First-principles data

W(110) (clean surface), reaction MoCl5 → MoCl4* + Cl* at a full inhibitor layer of dichlorodimethylsilane (bound by SiMe2Cl2 → SiC2H6* + 2 Cl*; 2.0 per nm²), less one molecule per cell,, surface cell area 1.48 nm² by rev-vdW-DF2//r2SCAN+rVV10 (remark: not checked against measurements; the inhibitors move aside, over an unknown barrier) => E(adsorbed products) − E(separated reactants) -5.84 eV
the reaction SiH2Cl* → SiH2* + Cl* on Si-terminated IrSi(011) (axes b < a < c) by optB88-vdW//rev-vdW-DF2 (remark: not checked against measurements) => energy of reaction with all species adsorbed separately -0.31 eV